With DFT-r2SCAN, we obtain for WPt2 (space group Immm) a r2SCAN resistivity of a square wire of width 8 nm at 300 K of 13.3 μΩ·cm. With DFT-r2SCAN, we obtain for trigonal ScTi2N3 (space group #164) a r2SCAN resistivity of a square wire of width 8 nm at 300 K of 34.9 μΩ·cm. Calculations on tetragonal Zr4TaN4 (space group #87) with DFT-r2SCAN yield a r2SCAN resistivity of a square wire of width 8 nm at 300 K of 55.3 μΩ·cm. With DFT-r2SCAN, we obtain for AuCu3-type YPt3 a r2SCAN resistivity of a square wire of width 8 nm at 300 K of 25.9 μΩ·cm. With DFT-r2SCAN, we obtain for Hf3CSb (space group Cmcm) a r2SCAN resistivity of a square wire of width 8 nm at 300 K of 35.7 μΩ·cm. With DFT-r2SCAN, we obtain for orthorhombic Tb3ReB7 (space group #63) a r2SCAN resistivity of a square wire of width 8 nm at 300 K of 148.9 μΩ·cm. Calculations on Sr2RhGe (space group R3m) with DFT-r2SCAN yield a r2SCAN resistivity of a square wire of width 8 nm at 300 K of 38.2 μΩ·cm. With DFT-r2SCAN, we obtain for orthorhombic Ti5GeSi2 (space group #63) a r2SCAN resistivity of a square wire of width 8 nm at 300 K of 42.9 μΩ·cm.